| Compound | Space group | Case | Theory | Remark | Result |
|---|---|---|---|---|---|
| (2×1)-reconstructed Si(100) surface with each dimer atom capped by a single H | - | gain peak (mostly the antisymmetric deformation of CH3 bonded to C) in the infrared difference spectrum (after less before, reacting groups only, field normal to the surface, 20 cm-1 line width) of the step Si-H* + Hf(MeCp)2Me(OMe) → Si-Hf(MeCp)2(OMe)* + CH4, cell covering 1.2 square nanometres | r2SCAN+rVV10 | the product may have lower forms | harm. freq. 1488 1/cm |
| wurtzite ZnO | P63mc | Si on Zn's site next to Sn on Zn's site, in its lowest form at each charge | HSE | not checked against measurements | lowest principal value of the defect elastic dipole, q = +2, Fermi energy at the valence-band maximum (expansion positive) 7.1 eV; middle eigenvalue of the elastic dipole tensor, charge state +2, E_F at the valence band maximum (positive for lattice expansion) 7.3 eV; P_1 in the +2 charge state for E_F = E_v (elastic dipole principal values ordered P_1 ≥ P_2 ≥ P_3, positive for dilatation of the crystal) 14.6 eV |
| Al3Ir | P63/mmc | suspended (11-20)-oriented film, 0.85 nm in thickness,, 4-layer slab at 300 K, current in the [0001] direction | r²SCAN | not checked against measurements | width-normalized ballistic conductance at ΔE_F = -0.2 eV 3.12 G₀/nm; width-normalized ballistic conductance at ΔE_F = -0.1 eV 3.11 G₀/nm; width-normalized ballistic conductance at ΔE_F = +0.1 eV 2.91 G₀/nm; width-normalized ballistic conductance at ΔE_F = +0.2 eV 3.22 G₀/nm |
| InP | - | Cd_In-Si_In associate, charge 0, Cs symmetry, local vibrational mode: the 3rd highest of 8 found about its light atoms | PBEsol at r2SCAN's lattice | further local modes may be missing | harmonic vibrational frequency (64-site supercell, single k-point) 393 1/cm |
| GaSb (F-43m) at a substitutional Zn doping level of 2.7×10²⁰ cm⁻³ (Ga-site dopant fraction x = 1.56%) | - | ordered neutral dopants, r2SCAN+rVV10 lattice parameters of the pristine host, spin-orbit coupling neglected | LAK on r2SCAN geometries | the same calculation in HSE06 missed its lab check | increase in the optical absorption threshold energy 0.305 eV; m*_opt (holes) 0.313 m₀; unscreened plasma energy ħω_p 1.10 eV |
| initially bare m-WO3(001) after substitution of 3.7 O/nm² by 2 F per O removed | - | reaction O(surface) + F2(g) → 2 F(surface) + 1/2 O2(g), simulation cell with a 1.08 nm² cross-section parallel to the surface | r2SCAN+rVV10 | not checked against measurements; a rebuilt layer, which a real surface needn't reach | average ΔE of reaction over the coverage range from zero to the present coverage -4.16 eV |
| interstitial O in non-crystalline Ga-Zn oxide of metal ratio Ga:Zn = 1:2 | - | at a site where it rests at charge 0 as a peroxide ion, with O bonded to Zn at 1.96 Å, Ga at 1.98 Å, and O bonded to Ga at 1.89 Å, Zn at 2.08 Å, Fermi level at the conduction band minimum, against ½O2 | HISS | a learned potential made the glass; not checked against measurements, and a related check on crystals missed; one site in one model | defect formation energy, q = 0 1.14 eV; defect formation energy, q = -2 -3.08 eV |
| monoclinic HfO2 | P21/c | Ca on Hf's site next to Nb on Hf's site, charge -2, spin 1/2, about C1 symmetry, nucleus: Nb with 7 O at 1.95 to 2.27 Å, part of the defect and with the most spin | PBEsol on HSE06 geometries | not checked against measurements | C_Q(⁹³Nb) -99.0 MHz |
| protonolysis reaction Hf(NH2)2I2(g) + NH3(g) → Hf(NH2)3I(g) + HI(g) | - | - | ωB97X-D3(BJ) | - | 298 K reaction entropy at 1 bar -4.7 J/(mol K); ZPE correction to ΔH_rxn -12.2 kJ/mol |
| ordered Hf0.5Zr0.5O2 | Pc | Mg_Hf-N_O associate, polar orthorhombic phase, Hf and Zr in alternate (001) planes, charge +2, at a 3-fold site of O, C1 symmetry, local vibrational mode: the 2nd highest of 2, an asymmetric O-N-O stretch | RPBE at r2SCAN's lattice | its lab check passed, but had no case like this | harm. freq. 897 1/cm |
| the reaction Ni(CH2CHCH2)2* + O* → Ni(CH2CHCH2)* + CH2CHCH2O* on Ni(111) | - | - | r2SCAN+rVV10//rev-vdW-DF2 | the same calculation in rev-vdW-DF2 missed its lab check; the saddle is only one stage's, and another may be higher; DFT didn't follow the whole path | activation barrier with respect to the separately adsorbed reactants 1.36 eV |
| InGaZnO4 in the amorphous phase | - | O atom (bonded to 3 In; 3.53 Å from the defect) at interstitial H (charge +1; as a hydroxyl; nearest metals Zn at 2.6 Å, In at 2.6 Å, Ga at 2.6 Å, In at 2.7 Å and Zn at 2.8 Å) | HSE06 on r2SCAN geometries | such values missed their lab check; a learned potential made the glass; includes a lasting rearrangement of the glass | nuclear quadrupole coupling constant C_Q of ¹⁷O 2.99 MHz |
| single HfSe2 sheet on a polar monolayer Al2Se3 substrate of the α-In2Se3 structure type | - | 1×1 HfSe2 on the octahedral side of a 1×1 polar layer, the latter strained to match with its dipole pointing away from the interface | HSE06 on r2SCAN+rVV10 geometries | not checked against measurements | valence band maximum at the Γ point with respect to the top-surface vacuum level -6.107 eV; share of the VBM partial charge density in layer 1 from the bottom 0.00 %; share of the VBM partial charge density in layer 2 from the bottom 100 %; CBM energy at the M point referenced to the top-surface vacuum level -4.862 eV; wavefunction weight on layer 1 from the bottom at the conduction band edge E_c 12 %; wavefunction weight on layer 2 from the bottom at the conduction band edge E_c 88 % |
| a-In-Zn-O (cation ratio In:Zn = 2:1) | - | O atom (bonded to 3 In and 1 Zn; 3.97 Å from the defect) at interstitial H (charge -1; as H on metal; nearest metals In at 1.9 Å, In at 1.9 Å, In at 2.5 Å, In at 3.1 Å and In at 3.4 Å) | r²SCAN | not checked against measurements; a learned potential made the glass; the structure isn't a minimum in HSE06; usually not the lowest form at this charge; includes a lasting rearrangement of the glass; without the cell's charged background, about 0.2 eV higher per unit of positive charge; with the core hole its sign may differ | initial-state contribution to the O 1s binding energy shift from the average over O atoms in the defect-free film -0.33 eV; O 1s binding energy shift in the initial-state approximation, relative to the same atom without the defect 0.05 eV |
| Pca2₁ HfO2 with 12.5% Ce on the cation sites | - | biaxially strained (+2%) (111) film, single Hf28Ce4O64 SQS, coherent polarization reversal by exchange of the polar and nonpolar spacer layers | r²SCAN | the same calculation in r2SCAN+rVV10 missed its lab check; another path to the same state is lower; real films switch at far lower fields | intrinsic coercive field from max. dE/dP along the path, forward switching 9.1 MV/cm; intrinsic switching field from the maximum slope of the energy path, backward 8.5 MV/cm |
| O2(ads) → 2 O(ads) on Cp-covered Rh(211) (1.7 Cp nm⁻²) | - | 1.78 nm² of surface per periodic cell | r2SCAN+rVV10//rev-vdW-DF2 | the same calculation in rev-vdW-DF2 missed its lab check on clean surfaces' barriers; it may split as it lands; the search may have missed a lower arrangement of the layer; the slab's lower magnetic state isn't used | reaction barrier measured from the adsorbed reactant 0.29 eV |
| dimerized Si0.5Ge0.5(100)-(2×1) with all dimer atoms singly capped by chlorine | - | etch step (*Ge)SiCl3 + *Ge-Cl → *Ge + *Ge + SiCl4(g) (SiCl4 leaving, with a neighbour's Cl; once the site has reacted with 2 Cl2), at the Si that starts bonded to Cl at 2.07, Cl at 2.07, Cl at 2.08, Cl at 2.68 and Ge at 2.55 Å, whose 2.55 Å bond breaks, 1.22 nm² cell | RPBE//r2SCAN+rVV10 | not checked against measurements; includes the strain of a crowded layer; may include the relief of strain in an etched pit; one random arrangement of the alloy | ΔE_rxn to the adsorbed (pre-desorption) products -3.88 eV |
| In-Ga-Zn oxide (amorphous, 1:3:6 metal atomic ratio) | - | Ga atom (bonded to 4 O; 3.87 Å from the defect) at an O vacancy holding one H (charge -1; as H on metal; the missing O was bonded to 1 Ga and 2 Zn; nearest metals Ga at 1.8 Å, Zn at 1.9 Å, Zn at 2.5 Å, Ga at 2.9 Å and Zn at 3.4 Å) | HSE06 on r2SCAN geometries | such values missed their lab check; a learned potential made the glass; it may ionize in a larger cell; metals trap two of the electrons, and in HSE06 such forms are almost never as stable as charge +1; the sign means little, as η is near 1 | NQCC C_Q for Ga-71 -15.8 MHz |
| α-quartz SiO2 | - | F_O-Vac_O associate, M_tot = 0 μ_B at q = +3, M_tot = 1 μ_B at q = +2, metastable state at q = +2 | HISS | one charge is never the lowest (negative U); the pair isn't bound at some charges; an unsure charge correction | offset ΔQ of the potential energy curve minima for charge states +3 and +2 9.81 amu^½ Å; max. atomic displacement, +3/+2 1.01 Å |
| wurtzite GaN | P63mc | Be on Ga's site next to In on Ga's site, charge 0, spin 1/2, about C1 symmetry, nucleus: N with 3 Ga at 1.94 Å, with the most spin | HSE | - | ¹⁴N isotropic hyperfine coupling constant 30.7 MHz; axial part b of the ¹⁴N hyperfine interaction (A∥ = a_iso + 2b) 36.6 MHz; quadrupolar coupling constant C_Q for nitrogen-14 4.51 MHz; EFG asymmetry parameter η 0.01; spin density integrated over the atom's Voronoi cell 0.799 electrons; site-projected net spin of s character (PAW sphere) 0.021 electrons |
| O vacancy near the amorphous SiO2/β-Ga2O3(-201) interface | - | 4.2 Å into the amorphous SiO2 from interface 2, at a site bonded to 2 Si, Fermi level at the VBM of β-Ga2O3, against O2 molecules | r²SCAN | one site in one model; not checked against measurements | formation energy (q = +2) 1.38 eV; formation energy (q = +1) 3.59 eV; formation energy (q = 0) 6.17 eV |
| clean NiSi(010) surface (indexed in Pnma with b as the shortest axis) | - | surface Si atom (bonded to 4 Ni and Si, and to N of the adsorbate; level with the adsorbate-free surface's top heavy atom; one of 3 alike) beside intact adsorbed W(NtBu)2(NMe2)2, adsorbed at a surface density of 0.44 × 10¹⁴ per cm² | r2SCAN ΔSCF on r2SCAN+rVV10 geometries | its lab check passed, but had no case like this; the thin slab distorts; the surface is metastable, as it has a lower form; partly dissociated, with a bond stretched by over 18% | Si 2p3/2 BE (vs. E_F, one-point calibration to experiment) 99.67 eV; Si 2p3/2 relative binding energy (substrate line set to zero) 0.10 eV; initial-state contribution to the substrate-referenced silicon 2p3/2 binding-energy shift -0.02 eV; final-state component of the Si 2p3/2 CLS (referenced to the substrate line) 0.12 eV |
| In-Ga-Zn oxide (amorphous, 1:3:2 metal atomic ratio) | - | Zn atom (bonded to 4 O; 3.88 Å from the defect) at an O vacancy (charge 0; the missing O was bonded to 1 In, 2 Ga and 1 Zn; nearest metals In at 1.6 Å, Ga at 2.0 Å, Zn at 2.1 Å, Ga at 2.2 Å and Zn at 3.6 Å) | LAK on r2SCAN geometries | such values missed their lab check; a learned potential made the glass | ⁶⁷Zn NQCC (C_Q) -18.9 MHz |
| rutile TiO2 | P42/mnm | Mg_Ti-H_i associate, charge 0, spin 1/2, about C1 symmetry, nucleus: O with 1 Mg at 2.09 Å and 2 Ti at 2.09 Å, with the most spin | PBEsol on HSE06 geometries | this charge is never the stable one | ¹⁷O Fermi contact term -21.0 MHz; anisotropic part b of the ¹⁷O hyperfine interaction (A∥ = a_iso + 2b) -83.0 MHz; oxygen-17 quadrupole coupling constant (QCC) -8.40 MHz; spin density integrated over the atom's Voronoi cell 0.581 electrons |